[r²SCAN] NiCoSi (Pnma): Debye temperature from elastic wave velocities = 535.6 K
[r²SCAN] ZnPdSr (Pnma): Debye temperature from elastic wave velocities = 222.5 K
[GGA-PBEsol] MgHg2ZnSe4 (I-42m): Debye temperature from elastic wave velocities = 182.8 K
[MACE-MPA-0 (machine-learned potential)] Si2SO3 (C2): Debye temperature from elastic wave velocities = 466.9 K
[MACE-MPA-0 (machine-learned potential)] Ga2ZnCu2Se5 (Cm): Debye temperature from elastic wave velocities = 256.7 K
[GGA-PBEsol] W2TaZrC4 (P21/m): Debye temperature from elastic wave velocities = 576.8 K
[GGA-PBEsol] IrNaS2 (P-3m1): Debye temperature from elastic wave velocities = 315.8 K
[GGA-PBEsol] AlGa2AsTe3 (Cm): Debye temperature from elastic wave velocities = 234.0 K